[HSE06 (relaxed in HSE06)] F on O's site in amorphous InGaZnO4 (cooled at 270 K/ps), at an O site originally bonded to Zn at 1.89 Å, Zn at 1.95 Å, Zn at 2.10 Å, In at 2.17 Å (remark: a learned potential made the glass; not checked against measurements; one site in one model; includes a lasting rearrangement of the glass): transition level below conduction band (+1/-1) = -0.08 eV
[r2SCAN] H_i in a-In-Ga-Zn-O (In:Ga:Zn = 10:1:1), sample #7, 177 atoms (remark: a learned potential made the glass; not checked against measurements; the RPA puts such levels lower in energy): transition level below conduction band (+1/-1, between each charge's most stable site, counting only the hydride at -1) = -1.21 eV